Calculated properties

Formula, Space group, Case, Functional, Cleavage energy [J m-2]
Ce2TeI2, R-3m, "sheet, 2 layers", PBE+D3(BJ), 0.27
alpha-SnO, P4/nmm, "sheet, 3 layers", rev-vdW-DF2, 0.42
orthorhombic silver(II) fluoride, -, "2D sheet, 2L", LDA, 0.68
indium monotelluride, "R3m, no. 160", "2D sheet, layer number N = 1", vdW-DF, 0.22